| Crystal | Case | Functional | Remark | Result |
|---|---|---|---|---|
| hydrogenated amorphous silicon-carbon alloy (a-SiC:H) with 42 at.% H (model composition Si40C44H60) | reaction Si-Si + NH3 → Si-NH2 + H-Si of one molecule with one Si-Si bond, at one 2.39 Å bond picked for a low transition state, with the attacked Si bonded to 2 C and 2 Si, and the leaving Si to 1 H, 2 C and 1 Si at angles of 98°, 116° and 116° to the bond, with the molecule beside it, before it reacts | r2SCAN+rVV10 | the glass is a bond-switching model | separation between the attacked Si and the departing Si 2.38 Å; Si–N distance (attacked atom to the molecule's N) 4.48 Å; distance d(N–H) between the molecule's N and the H being transferred 1.02 Å; Si(leaving)–H(transferred) distance 5.33 Å |
| polar Pca2₁ ZrO2 with cation-site fractions of 6.25% Al and 6.25% Ta | stress-free, one quasi-random Zr28Al2Ta2O64 cell, uniform polarization reversal through the tetragonal structure | GGA-PBEsol | not checked against measurements | polarization switching barrier 29.7 meV per formula unit; total energy change on polarization reversal with the dopant configuration frozen 3.0 meV per formula unit; spontaneous polarisation along c, taken as half the switched charge 48.7 μC/cm2 |
| β-Si3N4(0001) with 6.0 OH and 6.0 NH per nm² | reaction OH* + EtOH → OEt* + H2O (EtOH = ethanol), 1.50 nm² cell | ωB97M-V//r2SCAN+rVV10 | not checked against measurements; the slab has a lower form | reaction energy with the products still adsorbed, referenced to the separated reactants -0.66 eV; overall energy change of reaction from isolated reactants to isolated products -0.15 eV; desorption energy of the gaseous by-product 0.52 eV |
| TiO2 (rutile phase, 16-f.u. supercell, 1 Ti replaced with Si) | stress-free, space group Fmmm, the ideal rutile cell's axes a ≤ b | r2SCAN+rVV10 | this method missed its lab check; functionals disagree on whether it's polar; undoped rutile TiO2 comes out much too soft | soft TO mode frequency for E ∥ a 103 cm⁻¹; soft TO mode frequency for E ∥ b 103 cm⁻¹; ω_soft (E ∥ c) 52 cm⁻¹; soft-mode fraction of the ionic dielectric constant along a 0.24; relative weight of the soft mode in the phonon part of the permittivity (E ∥ b) 0.24; ratio of the soft-mode dielectric strength to the ionic permittivity along c 0.59 |